{"compound": "Hf6Ni2CO", "space_group": "C2/m, #12", "method": "DFT (PBEsol)", "bulk modulus B [GPa]": 175}
{"compound": "L12 ZnPt3", "space_group": "Pm-3m, #221", "method": "HSE06 hybrid DFT", "bulk modulus B [GPa]": 234}
{"compound": "PbTi2SnO6", "space_group": "Amm2, #38", "method": "r2SCAN meta-GGA", "bulk modulus B [GPa]": 75}
{"compound": "MgNi4Ag4", "space_group": "I4/mmm, #139", "method": "SevenNet-l3i5 (machine-learned potential)", "bulk modulus B [GPa]": 117}
{"compound": "ordered YAgSe0.25S0.75Te", "space_group": "Pm, #6", "method": "DFT (PBEsol)", "bulk modulus B [GPa]": 64}
{"compound": "Ta6PdRhPt4", "space_group": "I4/mmm, #139", "method": "DFT (PBEsol)", "bulk modulus B [GPa]": 263}
{"compound": "BaRh2Zn", "space_group": "R3m, #160", "method": "DFT (PBEsol)", "bulk modulus B [GPa]": 76}
{"compound": "LaY2Mn4Sn4", "space_group": "Immm, #71", "method": "PET-OMat-S (machine-learned potential)", "bulk modulus B [GPa]": 60}
{"compound": "SrAg2Zn", "space_group": "R3m, #160", "method": "SevenNet-l3i5 (machine-learned potential)", "bulk modulus B [GPa]": 44}
{"compound": "Sc6SbSe5", "space_group": "C2/m", "method": "PET-OMat-S (machine-learned potential)", "bulk modulus B [GPa]": 76}
{"compound": "Sc3Rh2", "space_group": "P-3m1", "method": "PET-OMat-S (machine-learned potential)", "bulk modulus B [GPa]": 102}
{"compound": "KInF3", "space_group": "R-3, #148", "method": "SevenNet-l3i5 (machine-learned potential)", "bulk modulus B [GPa]": 30}
{"compound": "InAl8", "space_group": "I4/mmm, #139", "method": "DFT (PBEsol)", "bulk modulus B [GPa]": 74}
{"compound": "IrBi2O6", "space_group": "Pc", "method": "SevenNet-l3i5 (machine-learned potential)", "bulk modulus B [GPa]": 68}
{"compound": "Cs2InBr5", "space_group": "P4/mmm, #123", "method": "HSE06 hybrid DFT", "bulk modulus B [GPa]": 9}
{"compound": "Ti3AgAl4", "space_group": "P2/m", "method": "EAM (force field)", "bulk modulus B [GPa]": 67}
{"compound": "Ti2MnIn", "space_group": "P4/mmm, #123", "method": "MACE-MPA-0 (machine-learned potential)", "remark": "doubtful: it relaxed to a cell whose proportions differ from the given one's by over 8%", "bulk modulus B [GPa]": 102}
{"compound": "Pt8Cu", "space_group": "I4/mmm", "method": "r2SCAN meta-GGA", "bulk modulus B [GPa]": 261}
{"compound": "CuSbTe", "space_group": "Pnma, #62", "method": "r2SCAN meta-GGA", "bulk modulus B [GPa]": 51}
{"compound": "Fe4Co7Pt3", "space_group": "P4mm, #99", "method": "PET-OMat-S (machine-learned potential)", "bulk modulus B [GPa]": 183}
{"compound": "Ga2GeTe", "space_group": "I-42d, #122", "method": "PET-OMat-S+D3(BJ) (machine-learned potential)", "bulk modulus B [GPa]": 49}
{"compound": "Pd5Zn", "space_group": "C2/m", "method": "MACE-MPA-0 (machine-learned potential)", "bulk modulus B [GPa]": 148}
{"compound": "K4I3Cl", "space_group": "Pm-3m", "method": "AM05", "bulk modulus B [GPa]": 11}
{"compound": "Ba2IrBiO6", "space_group": "P-1, #2", "method": "r2SCAN meta-GGA", "remark": "doubtful", "bulk modulus B [GPa]": 138}